Task: estimate the r2SCAN+rVV10 result for Y2TaTe5 (space group P-1).
Answer: volume 32.4 Å³ per atom

Q: What does DFT-r2SCAN give for LiMnOs₃ (space group P2₁2₁2₁)?
A: The density is 14.81 g/cm³, the energy above competing phases is 181 meV/atom, the cohesive energy is 5.70 eV/atom and the states at Fermi level is 0.54 per eV per atom.

Q: What does r2SCAN+rVV10 give for Bi2VTe5 (space group Pm)?
A: The density is 7.22 g/cm³, the energy above competing phases is 50 meV/atom and the cohesive energy is 3.14 eV/atom.

Q: What does r2SCAN+U give for Li₂FeF₄ (space group P4/mmm)?
A: The density is 2.05 g/cm³ and the energy above competing phases is 184 meV/atom.

Q: What does r2SCAN+U give for La6Cr6O17 (space group C2)?
A: The volume is 12.1 Å³ per atom.

Task: estimate the DFT-r2SCAN result for Mn₃FeNiSi₅ (space group P2₁2₁2₁).
Answer: shear modulus 112 GPa and Young's modulus 279 GPa

Task: estimate the r2SCAN+rVV10 result for NbVO₄F₂ (space group P2₁/c).
Answer: volume 12.7 Å³ per atom

Task: estimate the DFT-r2SCAN result for the (001) Al₂SiO₅ surface (space group C2/m).
Answer: ionization potential 7.75 eV

Q: What does r2SCAN+U give for Cu₁₂Si₁₂O₃₇ (space group P1)?
A: The net magnetic moment is 0.00 μB per atom.

Q: What does DFT-r2SCAN give for ilmenite-type ZnSnO3 (space group R-3)?
A: The density is 6.76 g/cm³, the energy above competing phases is 55 meV/atom and the cohesive energy is 4.37 eV/atom.

Task: estimate the r2SCAN+U result for SrLa₂CoO₆ (space group Cmmm).
Answer: formation energy -2.84 eV per atom

Task: estimate the DFT-r2SCAN result for FeAl₃N₄ (space group P4̄2m).
Answer: formation energy -1.22 eV per atom